Simulation summary

## K2O7PbSi2Sr (P3, No. 143), using the K2SrPbGe2O7 cell parameters
r²SCAN results
50th-percentile optical transition energy: 9.408 eV

## thortveitite-type Ge2O7Sc2, 9 GPa
HSE06+BSE results
50th-percentile optical transition energy: 8.605 eV

## Li4ZrS4 (I-42m)
r²SCAN results
50th-percentile optical transition energy: 6.321 eV

## As2O8PbTi (C2/m, No. 12), using the BaTiAs2O8 cell parameters
TASK results
50th-percentile optical transition energy: 8.184 eV

## Ag2SSnTe3Zn (Cm, No. 8)
mTASK results
50th-percentile optical transition energy: 4.384 eV

## AsO6SbSr (P312, No. 149)
r²SCAN results
50th-percentile optical transition energy: 10.65 eV

## Na2Li2TiS2O2 (C2/m)
TASK results
50th-percentile optical transition energy: 5.304 eV

## Al6GaN8Sc (P3m1, No. 156), uniaxial strain ∥ [0001]: +3.6%, transverse dimensions constant
PBEsol results
50th-percentile optical transition energy: 7.479 eV
strain energy: 14.49 meV atom⁻¹
applied uniaxial stress (σ > 0 for tension): 11.80 GPa